Computed values

At the DFT (r2SCAN) level, Sc2NiGa intermetallic (Fm-3m) shows a largest atomic moment of 0.52 μB, a magnetisation of 0.00 T, a size of the spin polarisation at Fermi level of 0.00 % and a lead of parallel spins over the best other order of -11 meV per magnetic atom.
According to hybrid DFT (HSE06), the sodium molybdenum selenide Na2Mo3Se4 (P-1) has a calculated least direct gap of 1.91 eV and a calculated band gap with spin-orbit coupling of 1.78 eV.